First-principles data

HSE run on ZrMnPt (P4/nmm) (remark: not the ground state; without LO-TO splitting) finished: highest optical phonon frequency at Γ = 245 cm^-1
vdW-DF-cx run on HfTiPd (P4/nmm), on the lattice of HfTiCu finished: D(E) averaged from about 0.2 eV below to about 0.2 eV above E_F = 0.841 states/eV per atom
r2SCAN+rVV10+SOC run on Ga6N2P3As (P3m1), +3% biaxial strain in the (0001) plane finished: V/N = 18 Å³ per atom
GGA-PBEsol run on Na2ZnOTe (P4/mmm) finished: minimum optical phonon frequency ω_min at the Γ point (imaginary modes negative) = -58.77 cm^-1, reflectance at 589 nm = 24.30 %, RI at 589 nm = 2.743, extinction coefficient k at 589 nm = 0.695, RI at 193 nm = 1.633, extinction coefficient k at 193 nm = 1.497
PET-MAD-S 1.6 (machine-learned potential) run on CuAu-ordered GaAlAs2 finished: V/N = 23 Å³ per atom
GGA-PBEsol run on SrRh3Ga2 (P6/mmm) finished: bulk modulus K = 137 GPa
r²SCAN run on Ga3Al2N4P (R3m), -1% biaxial strain in the (10-10) plane finished: V/N = 12 Å³ per atom
r²SCAN run on Y2LuInO (P4/mmm), at 15 GPa finished: V/N = 19 Å³ per atom
PET-MAD-S 1.6 (machine-learned potential) run on GaAl2P2As (I-4m2), +4.5% uniaxial strain along [110] finished: V/N = 22 Å³ per atom
AM05 run on Sr2YLaIr (P4/mmm) finished: V/N = 38 Å³ per atom
r²SCAN run on MgZnTe2 (I-42d) (remark: without LO-TO splitting) finished: highest optical phonon frequency at Γ = 260 cm^-1
PET-OMat-S (machine-learned potential) run on MgCd3STe3 (Amm2) finished: G_VRH = 13.32 GPa, E_Hill = 35.82 GPa, Poisson's ratio (Hill) = 0.345, v_L (polycrystal) = 3.401 km/s, isotropic aggregate V_S = 1.655 km/s, Debye temperature (elastic) = 172.3 K
HSE run on SrZrO3 (Pnma), -1% biaxial strain in the (001) plane finished: calculated lowest direct band-gap energy E_dir = 5.373 eV
HSE run on GeSb2Te4 (R3m), +3% uniaxial strain along [11-20] finished: calculated lowest direct band-gap energy E_dir = 0.392 eV
HSE run on Zn2TeSe (Cm) finished: bulk modulus K = 36 GPa
r²SCAN run on FeCd3Se4 (P-42m) finished: V/N = 27 Å³ per atom